First-principles data

* Na2LiInBrCl5 [P1]: PBEsol formation energy -1.56 eV per atom
* ordered CdS0.2Se0.6Te0.2 [I4mm]: PET-OMAD-S (machine-learned potential) bulk modulus 60 GPa
* ZnMgNi3W [I4/mmm]: r2SCAN+rVV10 calculated band gap 0.00 eV
* PtLa2CaSr [P4/mmm]: PBEsol bulk modulus 38 GPa
* MoNb2Hf [P4/mmm]: r2SCAN (remark: without LO-TO splitting) highest zone-center phonon 222 cm⁻¹
* ordered In0.5Al0.5P0.5Sb0.5 [R3m]: r2SCAN volume 27.3 Å³ per atom
* SnCdAg2Te4 [I-42m]: r2SCAN calculated smallest direct gap 0.150 eV
* SnRhSr [P4/nmm]: r2SCAN density of states within about 0.4 eV of the Fermi level 0.732 states/eV per atom
* VNbO5 [Pmn2_1]: PBEsol static dielectric constant 46.2
* LuSbO4 [I41/a], on the lattice of LaSbO4: HSE06 (remark: without LO-TO splitting) highest zone-center phonon 670 cm⁻¹
* SrAuNiZn [R3m]: BEEF-vdW density of states within about 0.2 eV of the Fermi level 0.560 states/eV per atom, mean Fermi velocity 4.549 10⁵ m/s
* Cu2BeCl4 [I-42m], under an applied pressure of 16 GPa: HSE06 calculated smallest direct gap 4.598 eV
* CuAl2 [P21/m]: PBEsol density of states within about 0.2 eV of the Fermi level 0.292 states/eV per atom, Drude plasma energy (mean over directions) 7.700 eV, resistivity times mean free path, ρλ (mean over directions) 9.061 10⁻¹⁶ Ω m²
* CdSr2AsSb [Cmc2_1], ε_biax = +1.5% in the (010) plane, all other strains zero: r2SCAN lowest optical phonon at the zone centre (negative if imaginary) 50.66 cm⁻¹
* PdAu [I4_1/amd]: PBEsol (remark: doubtful) mean Fermi velocity 3.124 10⁵ m/s
* SrBrI [P4/nmm]: PBEsol (remark: without LO-TO splitting) highest zone-center phonon 148 cm⁻¹